Simulation summary

| Crystal | Symmetry | Functional | Result |
|---|---|---|---|
| AlCs3As2 | P21/c | r2SCAN+rVV10 shifted to the HSE06 gap | refractive index n at 11° from [100] (λ = 589 nm) 2.50; n_b(589 nm) 2.92; refractive index n for 589 nm light polarised at 20° to the c axis 3.07 |
| LiAlP4O12 | Pbcn | r2SCAN shifted to the HSE06 gap | index of refraction for a-polarized light (589 nm) 1.53; n_b(589 nm) 1.53; n_c(589 nm) 1.55 |
| PbNaB5O9 | P21/c | r2SCAN shifted to the HSE06 gap | refractive index along c* at a wavelength of 589 nm 1.69; n_b(589 nm) 1.73; index of refraction for a-polarized light (589 nm) 1.73 |
| AcB2O4Br | P-1 | r2SCAN shifted to the HSE06 gap | refractive index n for 589 nm light polarised at 21° to the c axis 1.81; refractive index n at 39° from [100] (λ = 589 nm) 1.84; 589 nm refractive index along an indicatrix axis inclined at 36° to b 1.84 |